compound & space group & case & functional & remark & result \\
\hline
a shorted capacitor of polar (Pca21) ZrO2 (111) between Si-ended CoSi2(111) electrodes & - & 6 cation planes thick, fluorite-type CoSi2 strained to fit the film, abrupt single-domain model, polarization counted from cubic fluorite & r2SCAN+rVV10 & the same calculation in HSE06 missed its lab check & Φ$_n$ (P pointing away from the interface) 1.36 eV; electron Schottky barrier height with polarization pointing toward the interface 1.44 eV; E$_F$ − E$_V$ at the interface that the polarisation points away from 3.06 eV; p-type SBH (polarization into the interface) 2.98 eV \\
CuAl & C2/m & W$_{Al}$, Al 2d site, unit cell with β = 125° & PBEsol + defect scattering theory & not checked against measurements & isotropic average of the dilute-limit defect resistivity per at.% 47.1 μΩ cm per at.% \\